Crystal & Space group & Case & Method & Energy relative to the unstrained cell [meV/atom] & Mean in-plane stress, positive in tension [GPa] \\
\hline
zinc-blende BeS & F-43m & +1% biaxial strain in the (111) plane & r²SCAN+D3(BJ) & 1.874 & 2.370 \\
hexagonal ScLu3B8 & P6/mmm, hexagonal & under biaxial strain of +2% in the (11-20) plane & MACE-MPA-0 (machine-learned potential) & 11.83 & 8.338 \\